DFT results

PdPt₅B₄ (C2) was studied in HSE06, where its E_f equals -0.33 eV per atom. Within WC, O substituting for F in KF (Pm-3m) (1 in 16) is found to have a net spin magnetization integrated over the cell of 1 μB and a maximum atom-resolved spin moment of 0.901 μB. The (10-10) surface of Cd5ZnS2Se4 (P31m) (18.9 Å film) was studied in PBEsol, where its E_vac − E_VBM equals 5.75 eV. ScCuB(1 0 0) (Cmcm) (6.8 Å thick) was studied in LDA, where its electronic density of states near the Fermi level (within about 0.2 eV) equals 0.693 states/eV per atom.